Simulation summary

[r²SCAN] Rb2CuNbOTe3 (P2_1/c, monoclinic): ρ = 4.47 g/cc, energy relative to competing phases = 30 meV atom⁻¹, cohesion energy = 3.85 eV per atom
[r²SCAN] NaTi2W7Si18N36 (P-6m2, hexagonal): maximum local magnetic moment = 0.14 Bohr magnetons, magnetic polarization J = 0.02 T, unsigned degree of spin polarisation at EF = 24 %
[r²SCAN] Rb4Sc15S21 (Cm, monoclinic): calculated bandgap = 0.00 eV
[r²SCAN] LaNi2As2(113) surface (Pnma, orthorhombic), non-spin-polarized: E_surf = 1.19 J/m2
[r²SCAN, with faces that a learned potential relaxed and DFT didn't] FeCoPt2 (P4/mmm, tetragonal): formation energy of a 5 nm nanoparticle from MLIP-relaxed slabs (no DFT relaxation) = -0.027 eV per atom
[r²SCAN+rVV10] Cs2PaO3 (Cmcm, orthorhombic): average volume per atom = 24.2 Å3/atom
[r²SCAN] Ta13Fe2(110) surface (Pnnm, orthorhombic) (remark: on (110), next to Ta): activation barrier Ea for dissociative adsorption of CH4(g) calculated with the r2SCAN functional = 0.21 eV, ΔE‡_diss(CH4*, r²SCAN) = 0.50 eV, r2SCAN saddle-point energy for CH4 dissociation = 0.21 eV, r2SCAN dissociative adsorption energy of CH4 (adjacent fragments) = -1.27 eV
[r²SCAN] Zr2Ge3(111) surface (Pmmn, orthorhombic): E_surf = 1.31 J/m2
[r²SCAN] Ba3AcMnFeTi2O12 (I4_1/amd, tetragonal): K0 = 173 GPa
[r²SCAN] Sc4N3Br (R-3m, rhombohedral): E_f = -1.86 eV per atom
[r²SCAN] LiBaZnInF6 (F-43m, cubic): ρ = 5.40 g/cc, energy relative to competing phases = 58 meV atom⁻¹, cohesion energy = 4.29 eV per atom
[HSE06] Tl2Ti2O5 (C2/m, monoclinic): calculated Eg^dir = 3.35 eV, calculated Eg (with SOC) = 3.19 eV
[r²SCAN] SrAg35 (P-6m2, hexagonal), dilute Sr solute: dissolution energy of the dopant = 0.18 eV, enthalpy of solution of the dopant at saturation = 1.26 eV, change in supercell volume induced by a single dopant atom = 17.7 Å^3
[r²SCAN] Nd2Ir2O7 (Cmc2_1, orthorhombic): ρ = 9.26 g/cc, energy relative to competing phases = 147 meV atom⁻¹, DOS at the Fermi level = 0.33 per eV per atom
[r²SCAN] LuNiIn2 (Cmcm, orthorhombic): average volume per atom = 19.8 Å3/atom
[r²SCAN+rVV10] LaAlGeTe (P-3m1, trigonal): shear modulus of elasticity = 17 GPa, modulus of elasticity in tension = 44 GPa
[r²SCAN] Gd2FeN3 (Immm, orthorhombic): average volume per atom = 13.1 Å3/atom
[r²SCAN] Ba5TaMo4O9F21 (P1, triclinic): total magnetic moment per atom = 0.00 μB/atom
[r²SCAN] marcasite FeS2 (Pnnm, orthorhombic): calculated bandgap = 1.34 eV
[r²SCAN] Ni2RhGe3 (Cmmm, orthorhombic), helium in an interstitial position (He_{i}) (remark: in a cell of 12 atoms): binding energy of a single interstitial He atom = -0.55 eV, relaxation volume of one He interstitial = 1.5 Å^3
[r²SCAN] Hf3ZrTi5(10-10) surface (P-62m, hexagonal): molecular CH4 adsorption energy (DFT, r2SCAN) = -0.15 eV
[r²SCAN] Li4Ca4Si2S5(01-16) surface (P-3m1, trigonal): E_surf = 0.71 J/m2
[r²SCAN] Mo4Si7(100) surface (P-4c2, tetragonal): E_surf = 1.97 J/m2
[r²SCAN+rVV10] RaSnAs2 (I4/mcm), (100) surface: E_surf = 0.64 J/m2
[r²SCAN] ScHf4Ti4N11 (P-1, triclinic): K0 = 214 GPa
[r²SCAN+rVV10] CuAl2PN4 (I-42m): ρ = 4.28 g/cc, energy relative to competing phases = -53 meV atom⁻¹, cohesion energy = 5.35 eV per atom
[r²SCAN+rVV10] Y2CI2 (P-3m1, trigonal): total magnetic moment per atom = 0.00 μB/atom
[r²SCAN] Zr2ZnGa5(118) surface (I4/mmm, tetragonal): vacuum work function = 4.28 eV
[r²SCAN] Be6BCl3F12(21-31) surface (R-3m, rhombohedral): E_surf = 0.31 J/m2
[r²SCAN+rVV10] Li4Ag5CuCd4In10S24 (P-4, tetragonal): total magnetic moment per atom = 0.00 μB/atom
[r²SCAN+rVV10] BiSc4Te3 (I4/mmm, tetragonal): E_f = -1.19 eV per atom
[TDDFT on the F centre (PBE0, in an embedded cluster)] Cs2SrF4 (I4/mmm, tetragonal): mean F-band absorption energy E_abs from time-dependent DFT = 2.52 eV, position of the lowest-energy component of the F-center band from time-dependent DFT = 2.27 eV, F-center band splitting (TDDFT) = 0.72 eV